STF-type SiO2 at 298 K and 8 bar was studied in PBE-D3(BJ), where its E_rel (referenced to the quartz form) equals 10.8 kJ/mol per T.